Calculated properties

At the PET-OMat-S (machine-learned potential) level, Zr2HfS2Se2Te2 (C2, No. 5) (remark: doubtful: it includes the strain energy of another functional's geometry) shows a ΔH_mix relative to Hf3S2Se2Te2 (C2) and Zr3S2Se2Te2 (C2) of -0.404 meV atom⁻¹.